Calculated properties

At the HSEsol level, a freestanding sheet of Se$_{8}$Ta$_{3}$W shows a work function Φ of 5.59 eV.